Calculated properties

Within HSE06 on r2SCAN geometries, an O atom (bonded to 2 In and 2 Zn; 3.02 Å from the defect) at an O vacancy holding two H (charge +2; as one H on metal and a hydroxyl; the missing O was bonded to 1 In, 1 Ga and 1 Zn; nearest metals Zn at 1.9 Å, Ga at 2.0 Å, In at 2.5 Å, Ga at 2.7 Å and Ga at 3.1 Å) in amorphous InGaZnO4 (remark: such values missed their lab check; a learned potential made the glass; the sign means little, as η is near 1) is found to have a nuclear quadrupole coupling constant C_Q of ¹⁷O of -2.26 MHz.

Within HSE06-D3(BJ)//r2SCAN+rVV10, the reaction C-H* + RuO4 → C-(RuO4·H)* at a full inhibitor layer of octylphosphonic acid (bound by OctPO3H2 + OH* → PC8H18O3* + H2O; 0.7 per nm²) on methylated a-SiO2 (SiOCH model) with 2.8 Si-CH3 and 1.4 OH per nm² (lateral cell area: 1.45 nm²) (remark: not checked against measurements; one patch of a glass that a learned potential made; the slab may have a lower form) is found to have a reaction energy to the adsorbed products, relative to the separated reactants of -1.78 eV.